Simulation summary

[ωB97M-V//ωB97X-D3(BJ)] gaseous SnH, name: tin monohydride: contribution of tin 5p atomic orbitals to the molecular orbital that loses an electron on vertical ionization = 97 %, RMS radius of the vertically ionized orbital = 1.8 angstrom
[ωB97M-V//ωB97X-D3(BJ)] gaseous SnEt, name: ethyltin: contribution of tin 5p atomic orbitals to the molecular orbital that loses an electron on vertical ionization = 96 %, RMS radius of the vertically ionized orbital = 1.9 angstrom